r²SCAN run on Sr3Mg2Cu4 [C2/m] finished: energy width ΔE of the hyperbolic window = 0.00 eV, mean imaginary dielectric constant ε₂ due to interband transitions at wavelengths of 800 to 2500 nm = 36
r²SCAN run on KPaNb2O8 [P-3m1] finished: dNN(Nb–O) = 1.75 Å, dNN(Pa–O) = 2.17 Å, dNN(K–O) = 2.89 Å